Calculated properties

crystal & space group & case & observed & theory & remark & result \\
\hline
Zr$_{2}$Nb$_{2}$CN & P2/m, No. 10 & - & - & GGA-PBEsol & - & volume 15 Å³ per atom \\
CdSiP2 & Pna21 & - & CdSiP2 (chalcopyrite, I-42d): smallest direct gap 2.71 eV (90 K, thermoreflectance) & HSE06 hybrid DFT & - & calculated smallest direct gap 2.443 eV \\
B$_{2}$NP & R3m, No. 160 & (10$\bar{1}$0) plane strained biaxially by +4.5%, remaining dimensions unchanged & - & GGA-PBEsol & - & energy relative to the unstrained cell 59.12 meV/atom; mean in-plane stress, positive in tension 21.95 GPa \\
La$_{2}$YAlO$_{6}$ & R$\bar{3}$, No. 148 & - & - & HSE06 hybrid DFT & - & calculated smallest direct gap 6.287 eV \\
WRuNi$_{2}$ & I$\bar{4}$m2, No. 119 & - & - & HSE06 hybrid DFT & - & elastic Debye temperature 431.3 K \\
CdSrICl$_{3}$ & R3m, No. 160 & - & - & GGA-PBEsol & - & volume 31 Å³ per atom \\
Sc$_{2}$MoAl$_{2}$Ga & C2/m, No. 12 & - & - & r2SCAN meta-GGA & - & energy of formation -0.5 eV per atom \\
VNb3C2N2 & P3m1 & - & - & vdW-DF-cx & doubtful: it includes the strain energy of another functional's geometry & energy of formation -0.9 eV per atom \\